Crystal & Space group & Case & Theory & Formation energy [eV per atom] & observed \\
\hline
HfZn$_3$S$_5$ & #51 & - & r2SCAN+rVV10 & -1.2 & - \\
LaBi2ScO6 & P1 & - & r2SCAN+rVV10 & -2.6 & - \\
AlGaCdS$_4$ & #82 & - & HSE06 & -1.0 & - \\
PdZrB & #164 & - & r2SCAN & -0.7 & - \\
Au$_2$Ni$_2$Se$_5$ & #29 & - & r2SCAN+rVV10 & -0.2 & - \\
La2Sc3Ni5 & Pmm2 & - & r2SCAN & -0.4 & - \\
SbO$_2$ & #8 & spin-unpolarized & r2SCAN & -1.4 & SbO2 (phase not stated): formation enthalpy = -1.5477 eV/atom (298 K) \\
Bi & #167 & - & r2SCAN+rVV10 & 0.1 & - \\
PrCs$_3$N$_2$ & #72 & - & r2SCAN & -0.1 & - \\
ZrMgN$_2$ & #166 & - & r2SCAN+rVV10 & -1.7 & - \\
CoFe$_3$Hf$_2$ & #166 & - & r2SCAN & -0.3 & - \\
Ga$_2$Ge$_3$N$_4$ & #1 & - & r2SCAN & -0.3 & - \\
CoNi2B2 & Pnnm & - & r2SCAN & -0.3 & - \\
Fe$_2$CuO$_2$F$_4$ & #136 & - & r2SCAN+U & -2.0 & - \\
RuCa$_2$O$_5$ & #14 & - & HSE06 & -1.9 & - \\
Cs$_2$Cm$_2$O$_5$ & #12 & - & r2SCAN & -2.4 & - \\
MoSbO4 & P-421m & - & r2SCAN+U & -1.8 & - \\
SnAc$_6$PbRb$_2$Te$_6$ & #225 & - & r2SCAN+rVV10 & -1.5 & - \\
CuIrTi$_6$ & #200 & - & r2SCAN & -0.3 & - \\
Ga$_2$ZnSiS$_6$ & #3 & - & r2SCAN+rVV10 & -0.8 & - \\
Bi$_2$FeW & #12 & - & r2SCAN+rVV10 & 0.1 & - \\
Pd$_2$CoTe$_2$ & #72 & - & r2SCAN & -0.2 & - \\
ThHgSe$_4$ & #2 & - & r2SCAN+rVV10 & -1.1 & - \\
ZrSi2-type TiGe$_2$ & - & - & r2SCAN & -0.4 & - \\